Simulation summary

compound & space group & case & theory & result \\
\hline
Hf3CN2 & Immm & - & revPBE & density of states within about 0.2 eV of the Fermi level 0.258 states/eV per atom \\
FePtNi6 & P4/mmm & - & MACE-MPA-0 (machine-learned potential) & shear modulus (Hill average) 93.75 GPa; Young's modulus (Hill average) 245.1 GPa; elastic constant C11 290.4 GPa; elastic constant C12 176.6 GPa; elastic constant C13 171.2 GPa; elastic constant C33 288.7 GPa \\
chalcopyrite ZnGeAs2(110) surface & I-42d & 6.1 Å thick layer & DFT-PBE & surface energy 0.59 J/m2 \\
K2AlBZrO6 & R3m & - & DFT-PBE & mean electron effective mass 0.51 m_e \\